DFT results

* alpha-Al2O3 [R-3c], Sb on Al's site, charge -2, atom: Sb with 3 O at 2.10 Å, part of the defect: DFT-r2SCAN Bader charge of Sb (ground state) 0.75 e
* individual Sb atom on a free-standing 1H-MoS2 membrane with a defect cut from its upper face by removing one Mo and three S atoms bonded to it, adsorbed state for incidence from below: r²SCAN+rVV10 Bader charge of Sb 0.47 e, Hirshfeld moment of Sb 0.07 μB, net spin moment 1 μB, shortest Sb-Mo distance 2.77 Å
* germanium (Ge) [Fd-3m, cubic], Sb_Ge at the (111) intrinsic stacking fault, in the q = +1 charge state: r²SCAN (VASP) Bader charge of Sb (on the site nearest the fault plane) 0.0 e, shortest Sb-Ge distance (on the site nearest the fault plane) 2.637 Å, displacement of Sb off its site (on the site nearest the fault plane) 0.00 Å, Bader charge of Sb (far from the fault) 0.0 e, shortest Sb-Ge distance (far from the fault) 2.634 Å, displacement of Sb off its site (far from the fault) 0.00 Å
* indium arsenide (InAs) [F-43m, cubic], Sb_As at the (111) intrinsic stacking fault, in the q = 0 charge state: r²SCAN (VASP) Bader charge of Sb (on the site nearest the fault plane) -0.5 e, shortest Sb-In distance (on the site nearest the fault plane) 2.791 Å, displacement of Sb off its site (on the site nearest the fault plane) 0.01 Å, Bader charge of Sb (far from the fault) -0.5 e, shortest Sb-In distance (far from the fault) 2.789 Å, displacement of Sb off its site (far from the fault) 0.00 Å
* Sb (single atom) / free-standing pristine 1L GaSe, at the relaxed adatom position: r²SCAN+rVV10 Bader charge of Sb 0.04 e, Hirshfeld moment of Sb 2.71 μB, net spin moment 3 μB, shortest Sb-Se distance 3.77 Å
* one Sb atom on free-standing graphene bearing a double vacancy with 4 rim substitutions alternating between N and O, at the relaxed adatom position: r²SCAN+rVV10 Bader charge of Sb 1.64 e, Hirshfeld moment of Sb 0.00 μB, net spin moment 0 μB, shortest Sb-O distance 2.05 Å, shortest Sb-C distance 2.17 Å, shortest Sb-N distance 2.26 Å
* an extra Sb atom in fluorosilicate glass (SiOF) with 7% F, charge -1, mean over cells' lowest sites: DFT-r2SCAN (remark: the glass is a bond-switching model) Bader charge of Sb 0.19 e, net spin moment 0.7 μB
* titanium disilicide (TiSi2) [Fddd, orthorhombic], Sb replacing Si at a stacking fault with (001) fault plane, shift vector 1/4[110], axes chosen so that b is shortest, a intermediate and c longest: DFT-r2SCAN Bader charge of Sb (on the site nearest the fault plane) -0.59 e, distance from Sb to its nearest atom (on the site nearest the fault plane) 2.646 Å, Bader charge of Sb (far from the fault) -0.58 e, distance from Sb to its nearest atom (far from the fault) 2.627 Å, relaxation volume (far from the fault) 9.6 Å³
* single Sb atom on free-standing ML h-BN with an N-rich 5-7 tilt grain boundary (N-N bonds, misorientation 21.8°), binding site reached from above the sheet: r²SCAN+rVV10 Bader charge of Sb 1.13 e, Hirshfeld moment of Sb 0.80 μB, net spin moment 1 μB, shortest Sb-N distance 2.02 Å
* single Sb atom on freestanding 1H-TaS2 monolayer with an S divacancy formed by removing the top and bottom S atoms of one column, at the relaxed adatom position: rev-vdW-DF2 Bader charge of Sb 0.12 e, Hirshfeld moment of Sb 0.00 μB, net spin moment 0 μB, shortest Sb-Ta distance 2.96 Å
* an extra Sb atom in amorphous Al2O3, charge +3, mean over cells' lowest sites: DFT-r2SCAN (remark: a learned potential made the glass) Bader charge of Sb 1.97 e, net spin moment 0 μB
* cobalt (Co) [P63/mmc, hexagonal], (0001) cleavage through a layer of substitutional Sb on Co sites, Sb coverage 4.78 atoms nm⁻² or 1 per 4 primitive 1×1 cells, no net cell charge, cleavage through a 1.98 Å interlayer gap, Sb on the relaxed free surface after separation: DFT-PBEsol Bader charge of Sb 0.12 e, shortest Sb-Co distance 2.585 Å, height of Sb above the outermost host atom 0.80 Å, magnetic moment of Sb 0.02 μB
* zinc oxide (ZnO) [P63mc, hexagonal], Sb_O at the (10-10) IDB* inversion domain boundary, in the q = -1 charge state: DFT-r2SCAN Bader charge of Sb (on the site nearest the fault plane) -0.68 e, distance from Sb to its nearest atom (on the site nearest the fault plane) 2.425 Å, Bader charge of Sb (far from the fault) -0.65 e, distance from Sb to its nearest atom (far from the fault) 2.432 Å
* InP [F-43m], Sb on P's site at the coherent twin boundary on (111), a rotation twin, charge 0: r²SCAN (VASP) Bader charge of Sb (on the site nearest the fault plane) -0.5 e, shortest Sb-In distance (on the site nearest the fault plane) 2.760 Å, displacement of Sb off its site (on the site nearest the fault plane) 0.01 Å, Bader charge of Sb (far from the fault) -0.5 e, shortest Sb-In distance (far from the fault) 2.760 Å, displacement of Sb off its site (far from the fault) 0.00 Å
* α-quartz silica [P3221, trigonal], Sb dopant on a Si site, charge -1, atom: Sb with 4 O at 1.98 to 2.09 Å, part of the defect: DFT-r2SCAN Bader charge of Sb (ground state) 2.03 e
* one Sb atom on a free-standing pristine SnS2 monolayer with the octahedral 1T structure, at the relaxed adatom position: r²SCAN+rVV10 Bader charge of Sb 0.82 e, shortest Sb-S distance 2.45 Å
* interstitial Sb atom in organosilicate glass (SiCOH) with a single methyl group per Si, q = 0, mean over supercells: DFT-r2SCAN (remark: the glass is a bond-switching model) Bader charge of Sb (at the start of migration) 0.58 e, net spin moment (at the start of migration) 1 μB, distance from Sb to its nearest atom (at the start of migration) 1.87 Å, strain energy of the glass (at the start of migration) 4.55 eV
* gallium nitride (GaN) [P63mc, hexagonal], Ga-site Sb at the (0001) ESF, in the q = 0 charge state: DFT-r2SCAN Bader charge of Sb (on the site nearest the fault plane) 1.60 e, distance from Sb to its nearest atom (on the site nearest the fault plane) 2.139 Å, Bader charge of Sb (far from the fault) 1.59 e, distance from Sb to its nearest atom (far from the fault) 2.132 Å, relaxation volume (far from the fault) 11.7 Å³
* single Sb atom inserted into an amorphous SiN:H network with 20 at.% H, charge state q = +1, lowest-energy site per supercell, averaged over supercells: DFT-r2SCAN (remark: the glass is a bond-switching model; the guest binds to a flaw of the glass in some cells) Bader charge of Sb 1.17 e, net spin moment 0 μB
* gallium phosphide (GaP) [F-43m, cubic], Sb_P at the (111) intrinsic stacking fault, in the q = 0 charge state: r²SCAN (VASP) Bader charge of Sb (on the site nearest the fault plane) -0.4 e, shortest Sb-Ga distance (on the site nearest the fault plane) 2.560 Å, displacement of Sb off its site (on the site nearest the fault plane) 0.01 Å, Bader charge of Sb (far from the fault) -0.4 e, shortest Sb-Ga distance (far from the fault) 2.555 Å, displacement of Sb off its site (far from the fault) 0.00 Å